Relaxed structures from a DFT study of interstitial Ag at the Cd core of the 30° Shockley partial in CdTe (F-43m)

They can include metastable forms and reference structures, such as a clean host or a free molecule. Learned potentials proposed many of the starting structures, and made any amorphous part.

The defect in the dipole's cell (AgCd288Te288, charge -3), relaxed in r2SCAN:
577
Lattice="24.8616 -22.7179 1.0841 23.4425 22.7179 -1.3517 0 0 18.5481" pbc="T T T"
Cd 33.172 11.882 -0.668
Cd 30.546 8.055 -0.559
Te 30.517 10.886 -0.56
Te 27.885 7.092 -0.473
Cd 22.485 7.999 -0.462
Te 22.477 10.843 -0.49
Cd 17.089 11.736 -0.546
Cd 25.15 11.804 -0.494
Te 17.134 14.59 -0.523
Te 25.172 14.644 -0.457
Cd 19.816 15.549 -0.457
Cd 27.846 15.618 -0.503
Te 19.889 18.396 -0.355
Te 27.896 18.452 -0.41
Cd 22.575 19.368 -0.348
Cd 25.513 0.472 -0.161
Cd 17.446 0.376 -0.064
Te 20.356 -4.248 0.125
Cd 23.017 -3.309 0.052
Cd 31.123 -3.328 0.069
Te 36.618 -4.19 0.153
Cd 36.606 -7.065 0.3
Cd 15.044 -3.247 0.347
Te 17.765 -8.029 0.351
Cd 12.415 -7.072 0.621
Cd 39.326 -3.397 0.624
Te 9.734 -8.02 0.735
Te 12.398 -4.275 0.696
Cd 7.13 -3.269 0.854
Te 47.628 -0.505 0.893
Te 39.622 -0.528 1.027
Te 7.232 -0.438 0.968
Cd 44.986 0.465 0.983
Cd 4.595 0.51 1.098
Te 4.867 3.342 1.337
Cd 7.589 4.263 1.34
Cd 39.96 4.372 1.341
Te 7.652 7.114 1.44
Te 39.923 7.181 1.422
Cd 37.238 0.765 1.493
Cd 10.371 7.989 1.548
Te 13.116 3.179 1.613
Te 37.255 3.524 1.624
Cd 34.516 8.166 1.642
Cd 13.07 11.799 1.63
Te 15.76 7.032 1.727
Te 34.521 10.975 1.652
Cd 15.775 4.168 1.776
Cd 31.929 4.293 1.822
Te 31.89 7.122 1.767
Cd 18.442 7.966 1.817
Cd 26.523 8.033 1.84
Te 18.447 10.82 1.781
Te 26.501 10.869 1.822
Cd 21.125 11.771 1.83
Cd 29.17 11.837 1.76
Te 29.179 14.668 1.807
Te 21.261 3.299 1.92
Te 29.299 3.297 1.933
Cd 23.927 4.24 1.942
Te 23.855 7.079 1.862
Te 21.159 14.618 1.862
Cd 23.838 15.581 1.869
Cd 26.58 19.405 1.92
Cd 13.595 0.311 1.987
Te 23.901 18.423 1.965
Te 34.863 -0.497 2.089
Cd 29.541 0.468 2.109
Te 26.882 -0.485 2.156
Cd 21.503 0.473 2.158
Te 18.866 -0.486 2.251
Te 24.386 -4.251 2.373
Te 32.502 -4.253 2.413
Cd 35.203 -3.357 2.45
Cd 27.06 -3.319 2.355
Te 21.72 -19.417 2.546
Cd 24.399 -18.44 2.464
Te 24.472 -15.602 2.541
Cd 27.158 -14.649 2.506
Te 27.177 -11.807 2.524
Cd 29.867 -10.873 2.535
Te 21.784 -8.024 2.544
Te 29.855 -8.026 2.484
Cd 24.458 -7.085 2.48
Cd 32.547 -7.11 2.535
Cd 19.007 -3.308 2.45
Cd 19.166 -14.618 2.641
Te 35.245 -11.863 2.613
Cd 21.821 -10.853 2.575
Te 37.945 -8.049 2.637
Te 16.369 -4.283 2.632
Te 19.144 -11.797 2.676
Cd 16.419 -7.093 2.679
Cd 13.771 -10.848 2.857
Te 13.752 -8.035 2.922
Cd 40.644 -7.156 2.863
Te 40.699 -4.295 2.953
Cd 43.408 -3.371 3.044
Cd 11.122 -3.272 3.042
Cd 8.404 -7.061 3.058
Te 8.438 -4.243 3.153
Te 11.187 -0.468 3.33
Te 43.6 -0.519 3.268
Cd 8.578 0.544 3.266
Cd 40.978 0.505 3.35
Te 3.28 -0.471 3.416
Cd 0.633 0.485 3.49
Te 41.179 3.323 3.658
Te 8.947 3.352 3.664
Cd 38.58 8.113 3.755
Cd 11.717 4.184 3.861
Cd 35.85 4.414 3.941
Te 11.7 7.048 3.89
Te 35.89 7.22 3.929
Cd 14.398 7.958 4.041
Te 14.407 10.829 3.964
Cd 33.161 11.908 3.969
Te 17.21 3.28 4.138
Te 19.818 7.062 4.148
Cd 30.531 8.07 4.082
Te 30.511 10.899 4.078
Cd 17.09 11.766 4.09
Cd 25.157 11.804 4.147
Te 17.124 14.622 4.103
Cd 27.852 15.616 4.136
Te 33.271 3.331 4.151
Cd 19.881 4.217 4.233
Cd 27.941 4.259 4.238
Te 27.876 7.093 4.161
Cd 22.494 8.003 4.182
Te 22.483 10.846 4.15
Te 25.178 14.642 4.182
Cd 19.813 15.558 4.179
Te 27.902 18.45 4.226
Te 25.289 3.298 4.273
Te 19.88 18.407 4.278
Cd 22.569 19.374 4.287
Cd 33.487 0.517 4.391
Te 14.902 -0.501 4.498
Te 22.865 -0.483 4.481
Te 30.866 -0.501 4.453
Cd 25.517 0.469 4.456
Cd 17.523 0.473 4.574
Cd 28.405 -18.434 4.746
Te 28.425 -4.256 4.686
Cd 23.025 -3.312 4.686
Cd 31.112 -3.338 4.719
Te 25.711 -19.397 4.779
Te 28.489 -15.592 4.823
Cd 31.19 -14.662 4.848
Cd 25.832 -10.867 4.842
Te 25.808 -8.029 4.802
Cd 28.49 -7.098 4.797
Te 20.367 -4.26 4.767
Te 36.622 -4.202 4.818
Cd 20.42 -18.441 4.872
Cd 23.144 -14.647 4.863
Te 23.151 -11.812 4.89
Te 31.214 -11.812 4.857
Cd 33.917 -10.905 4.933
Te 33.918 -8.04 4.864
Cd 20.432 -7.085 4.866
Cd 36.605 -7.08 4.943
Cd 15.026 -3.277 4.949
Te 20.466 -15.607 4.95
Cd 17.798 -10.861 5.003
Te 17.768 -8.043 4.991
Te 15.118 -11.788 5.165
Cd 12.419 -7.08 5.259
Cd 39.33 -3.376 5.275
Te 9.729 -7.999 5.374
Te 12.394 -4.273 5.356
Cd 7.138 -3.278 5.486
Te 47.58 -0.497 5.52
Te 7.256 -0.444 5.595
Cd 44.924 0.464 5.601
Te 39.597 -0.509 5.652
Cd 4.62 0.51 5.736
Cd 12.492 0.31 5.828
Te 4.883 3.342 5.973
Cd 7.609 4.257 5.998
Cd 39.951 4.364 6.003
Te 7.659 7.109 6.085
Te 39.919 7.175 6.064
Te 13.031 3.172 6.18
Te 37.239 3.523 6.245
Cd 10.382 7.967 6.231
Cd 34.511 8.172 6.23
Cd 37.224 0.762 6.26
Te 34.519 10.98 6.271
Cd 13.066 11.799 6.271
Cd 15.743 4.076 6.434
Te 15.737 6.969 6.368
Te 31.885 7.13 6.395
Te 18.437 10.805 6.408
Cd 29.171 11.833 6.409
Te 29.177 14.664 6.45
Cd 31.905 4.303 6.455
Te 23.862 7.076 6.504
Cd 18.408 7.945 6.454
Cd 26.53 8.028 6.487
Te 26.504 10.865 6.464
Cd 21.115 11.763 6.466
Te 21.156 14.612 6.492
Cd 23.834 15.58 6.503
Te 21.273 3.296 6.566
Te 29.281 3.296 6.562
Cd 23.938 4.237 6.593
Te 23.902 18.422 6.594
Cd 26.583 19.402 6.554
Te 34.837 -0.518 6.721
Te 26.846 -0.493 6.791
Cd 21.52 0.468 6.791
Cd 29.494 0.466 6.75
Te 18.881 -0.48 6.882
Te 24.378 -4.257 7.013
Cd 27.052 -3.325 6.996
Cd 24.383 -18.443 7.1
Cd 27.15 -14.652 7.141
Te 29.851 -8.03 7.121
Cd 24.452 -7.09 7.118
Te 32.495 -4.258 7.057
Cd 35.199 -3.376 7.122
Cd 18.992 -3.307 7.069
Te 21.703 -19.42 7.188
Te 24.464 -15.605 7.177
Te 27.173 -11.81 7.161
Cd 21.816 -10.857 7.212
Cd 29.862 -10.877 7.17
Te 21.779 -8.028 7.186
Cd 32.543 -7.114 7.173
Cd 19.161 -14.622 7.275
Te 35.248 -11.879 7.261
Te 19.141 -11.801 7.316
Te 37.944 -8.053 7.28
Cd 16.419 -7.079 7.306
Te 16.356 -4.274 7.261
Cd 13.772 -10.848 7.496
Cd 40.638 -7.145 7.503
Te 13.755 -8.035 7.561
Te 40.688 -4.287 7.6
Cd 8.401 -7.065 7.71
Cd 43.395 -3.368 7.681
Cd 11.085 -3.211 7.674
Te 8.425 -4.25 7.798
Te 43.572 -0.518 7.904
Cd 8.648 0.437 7.91
Te 3.276 -0.472 8.038
Cd 40.929 0.465 8.046
Cd 0.625 0.481 8.101
Te 11.236 -0.479 8.16
Te 8.929 3.288 8.315
Te 41.157 3.298 8.312
Cd 38.593 8.111 8.405
Cd 11.702 4.04 8.522
Cd 35.778 4.521 8.483
Te 11.708 6.951 8.544
Te 35.874 7.301 8.547
Te 14.401 10.814 8.598
Cd 33.174 11.878 8.614
Cd 14.379 7.944 8.665
Cd 30.545 8.056 8.733
Te 30.517 10.886 8.721
Cd 17.086 11.751 8.718
Te 17.128 14.607 8.726
Te 17.198 3.227 8.782
Te 33.246 3.346 8.771
Te 19.813 7.051 8.776
Te 27.886 7.087 8.805
Cd 22.487 7.997 8.816
Te 22.478 10.842 8.785
Cd 25.152 11.803 8.784
Te 25.173 14.642 8.819
Cd 19.813 15.555 8.809
Cd 27.846 15.617 8.774
Te 25.307 3.298 8.92
Cd 19.852 4.201 8.861
Cd 27.967 4.253 8.897
Te 19.886 18.402 8.903
Te 27.897 18.451 8.866
Cd 22.571 19.373 8.917
Te 14.866 -0.558 8.964
Cd 33.454 0.533 8.986
Te 22.86 -0.482 9.128
Te 30.833 -0.503 9.075
Cd 25.513 0.468 9.107
Cd 17.45 0.375 9.212
Te 28.418 -4.262 9.324
Cd 23.014 -3.312 9.324
Te 25.71 -19.401 9.407
Cd 28.405 -18.438 9.376
Te 25.804 -8.034 9.439
Cd 28.486 -7.103 9.434
Te 20.353 -4.251 9.398
Cd 31.104 -3.336 9.364
Cd 20.381 -18.443 9.505
Te 28.482 -15.595 9.457
Cd 23.14 -14.652 9.501
Cd 31.181 -14.661 9.48
Te 23.148 -11.818 9.527
Te 31.211 -11.812 9.491
Cd 25.829 -10.872 9.48
Te 33.918 -8.036 9.5
Cd 20.426 -7.075 9.504
Te 36.644 -4.208 9.463
Te 20.46 -15.612 9.585
Cd 17.795 -10.85 9.64
Cd 33.912 -10.894 9.562
Te 17.763 -8.033 9.625
Cd 36.608 -7.075 9.585
Cd 15.046 -3.248 9.623
Te 15.12 -11.787 9.803
Cd 12.415 -7.073 9.896
Cd 39.347 -3.277 9.917
Te 9.735 -8.023 10.013
Te 12.399 -4.276 9.971
Cd 7.131 -3.271 10.132
Te 47.598 -0.498 10.145
Te 7.233 -0.44 10.242
Cd 44.94 0.444 10.218
Te 39.434 -0.454 10.283
Cd 4.596 0.508 10.37
Te 4.868 3.34 10.611
Cd 7.59 4.261 10.615
Cd 39.826 4.309 10.626
Te 7.651 7.111 10.715
Te 39.906 7.135 10.709
Te 37.105 3.492 10.755
Cd 10.371 7.985 10.823
Te 13.116 3.178 10.888
Cd 34.524 8.135 10.914
Te 34.524 10.952 10.923
Cd 13.07 11.792 10.908
Te 15.76 7.031 11.001
Te 31.895 7.103 11.045
Te 18.445 10.823 11.043
Cd 29.172 11.835 11.043
Cd 15.776 4.167 11.05
Te 23.859 7.077 11.139
Cd 18.441 7.969 11.087
Cd 26.529 8.028 11.123
Te 26.503 10.865 11.1
Cd 21.123 11.775 11.101
Te 21.155 14.622 11.13
Te 29.179 14.666 11.085
Cd 23.833 15.585 11.14
Te 21.265 3.298 11.197
Te 29.322 3.297 11.216
Cd 23.933 4.236 11.226
Cd 31.973 4.269 11.151
Te 23.895 18.426 11.232
Cd 26.575 19.406 11.192
Te 34.7 -0.565 11.295
Cd 13.594 0.31 11.261
Te 26.859 -0.491 11.434
Cd 21.509 0.471 11.435
Cd 29.514 0.465 11.398
Te 18.871 -0.487 11.526
Te 24.375 -4.258 11.647
Cd 27.048 -3.324 11.631
Cd 24.389 -18.448 11.729
Te 32.475 -4.291 11.694
Cd 35.168 -3.364 11.725
Cd 19.008 -3.31 11.725
Te 21.707 -19.43 11.801
Te 24.463 -15.609 11.813
Cd 27.15 -14.659 11.78
Te 27.169 -11.818 11.798
Cd 21.81 -10.862 11.846
Cd 29.859 -10.89 11.809
Te 21.776 -8.033 11.818
Te 29.84 -8.046 11.759
Cd 24.45 -7.092 11.754
Cd 32.532 -7.139 11.812
Cd 37.156 0.672 11.762
Cd 19.131 -14.633 11.896
Te 35.245 -11.868 11.888
Te 19.134 -11.809 11.949
Te 37.948 -8.059 11.918
Te 16.37 -4.286 11.907
Cd 16.418 -7.097 11.953
Cd 13.767 -10.852 12.132
Cd 40.646 -7.161 12.124
Te 13.751 -8.039 12.197
Te 40.717 -4.31 12.2
Cd 8.406 -7.066 12.337
Cd 43.417 -3.372 12.315
Cd 11.122 -3.273 12.316
Te 8.438 -4.248 12.43
Te 43.613 -0.529 12.52
Cd 8.577 0.542 12.542
Te 11.186 -0.469 12.604
Cd 40.919 0.334 12.615
Te 3.269 -0.47 12.682
Cd 0.618 0.481 12.742
Te 8.946 3.35 12.94
Te 41.228 3.261 12.921
Cd 38.568 8.116 13.023
Cd 11.717 4.181 13.135
Ag 38.529 2.564 13.19
Cd 35.936 4.406 13.247
Te 11.698 7.045 13.165
Te 35.889 7.217 13.213
Te 14.407 10.823 13.241
Cd 33.172 11.888 13.245
Cd 14.397 7.954 13.316
Te 17.21 3.279 13.412
Te 33.344 3.266 13.426
Te 19.817 7.064 13.419
Te 27.887 7.087 13.439
Cd 30.547 8.058 13.363
Te 22.479 10.848 13.422
Te 30.518 10.888 13.355
Cd 17.092 11.756 13.358
Cd 25.153 11.806 13.419
Te 17.127 14.609 13.366
Cd 27.848 15.619 13.409
Cd 19.88 4.218 13.505
Cd 27.966 4.25 13.525
Cd 22.492 8.005 13.454
Te 25.173 14.645 13.454
Cd 19.811 15.556 13.452
Te 27.896 18.452 13.499
Te 25.306 3.299 13.554
Te 19.883 18.403 13.553
Cd 22.568 19.375 13.56
Te 30.819 -0.513 13.744
Cd 33.475 0.406 13.672
Cd 25.522 0.469 13.746
Te 14.902 -0.503 13.772
Te 22.869 -0.481 13.762
Cd 17.524 0.471 13.847
Te 25.704 -19.4 14.045
Cd 28.4 -18.437 14.018
Te 20.367 -4.261 14.042
Te 28.41 -4.268 13.961
Cd 23.025 -3.311 13.963
Cd 31.095 -3.342 13.992
Cd 20.524 -18.383 14.14
Te 28.486 -15.594 14.096
Cd 31.188 -14.665 14.122
Cd 23.147 -14.642 14.136
Te 31.214 -11.815 14.131
Cd 25.83 -10.871 14.117
Te 25.801 -8.034 14.076
Te 33.925 -8.044 14.137
Cd 20.431 -7.085 14.141
Cd 28.484 -7.106 14.071
Te 36.653 -4.191 14.074
Te 20.454 -15.576 14.221
Te 23.147 -11.81 14.164
Cd 33.919 -10.907 14.207
Cd 36.607 -7.06 14.212
Cd 15.026 -3.279 14.223
Cd 17.798 -10.862 14.277
Te 17.769 -8.044 14.266
Te 15.119 -11.787 14.439
Cd 12.417 -7.081 14.532
Te 9.732 -8.015 14.649
Te 12.394 -4.275 14.63
Cd 39.396 -3.419 14.55
Cd 37.236 0.6 14.608
Cd 7.134 -3.278 14.759
Te 47.595 -0.497 14.788
Te 7.248 -0.444 14.866
Cd 44.931 0.439 14.852
Cd 4.61 0.509 15.005
Te 39.787 -0.636 15.051
Cd 12.492 0.308 15.102
Te 4.878 3.34 15.246
Cd 7.605 4.256 15.271
Cd 39.875 4.354 15.299
Te 39.918 7.165 15.326
Te 7.657 7.107 15.36
Te 13.03 3.17 15.455
Cd 10.38 7.964 15.506
Cd 34.523 8.145 15.521
Cd 13.063 11.797 15.544
Te 15.736 6.967 15.643
Te 34.524 10.959 15.554
Te 37.189 3.452 15.657
Cd 15.742 4.074 15.707
Cd 31.98 4.265 15.697
Te 31.898 7.101 15.673
Cd 18.407 7.944 15.726
Te 18.435 10.803 15.683
Te 26.502 10.867 15.735
Cd 21.112 11.763 15.739
Cd 29.171 11.833 15.677
Te 29.175 14.664 15.72
Te 21.272 3.298 15.839
Te 29.327 3.302 15.845
Te 23.861 7.079 15.775
Cd 26.531 8.03 15.754
Te 21.153 14.612 15.769
Cd 23.83 15.581 15.777
Cd 26.579 19.404 15.829
Cd 23.938 4.24 15.861
Te 23.898 18.424 15.87
Te 34.975 -0.449 15.972
Te 26.859 -0.487 16.082
Cd 21.519 0.47 16.067
Cd 29.51 0.472 16.055
Te 18.881 -0.48 16.157
Te 24.38 -4.254 16.29
Te 32.512 -4.25 16.316
Cd 18.992 -3.306 16.344
Cd 27.054 -3.321 16.271
Cd 35.195 -3.282 16.323
Cd 24.387 -18.448 16.372
Te 24.464 -15.608 16.447
Cd 27.151 -14.652 16.414
Te 27.175 -11.809 16.434
Cd 29.865 -10.873 16.443
Te 29.858 -8.026 16.393
Cd 24.454 -7.087 16.394
Cd 32.55 -7.103 16.438
Te 21.705 -19.436 16.459
Te 35.245 -11.882 16.538
Cd 21.817 -10.855 16.49
Te 21.78 -8.027 16.461
Te 16.356 -4.274 16.535
Cd 19.153 -14.623 16.568
Te 19.141 -11.801 16.592
Te 37.943 -8.056 16.55
Cd 16.419 -7.08 16.58
Cd 13.768 -10.846 16.768
Te 13.754 -8.034 16.835
Cd 40.652 -7.204 16.786
Te 40.723 -4.356 16.889
Cd 11.082 -3.212 16.946
Cd 8.4 -7.067 16.978
Cd 43.407 -3.376 16.963
Te 8.422 -4.251 17.069
Te 43.676 -0.534 17.209
Cd 8.642 0.437 17.18
Te 3.276 -0.47 17.313
Cd 41.057 0.483 17.312
Te 11.231 -0.48 17.432
Cd 0.623 0.482 17.379
Te 8.927 3.288 17.588
Te 41.194 3.31 17.565
Cd 38.597 8.122 17.656
Cd 11.7 4.039 17.796
Te 11.707 6.95 17.819
Cd 35.827 4.515 17.929
Te 35.887 7.296 17.856
Cd 14.377 7.943 17.939
Te 14.399 10.813 17.872
Te 19.81 7.052 18.05
Te 17.196 3.228 18.056
Te 33.284 3.336 18.066
Cd 19.849 4.203 18.132
Cd 27.966 4.258 18.148
Te 14.861 -0.558 18.237
Te 25.307 3.302 18.189
Cd 33.553 0.516 18.253
Te 22.862 -0.479 18.405
Te 30.913 -0.488 18.359
Cd 28.402 -18.437 18.649
Te 28.435 -4.25 18.596
Te 25.708 -19.4 18.683
Te 28.483 -15.593 18.73
Te 25.814 -8.025 18.712
Cd 28.497 -7.093 18.705
Cd 20.418 -18.434 18.787
Cd 31.18 -14.657 18.754
Cd 23.153 -14.645 18.775
Te 23.156 -11.81 18.802
Te 31.212 -11.807 18.766
Cd 25.837 -10.864 18.754
Cd 33.912 -10.887 18.836
Te 33.918 -8.027 18.771
Cd 20.429 -7.072 18.779
Te 20.474 -15.604 18.865
Cd 17.8 -10.846 18.915
Te 15.123 -11.778 19.074
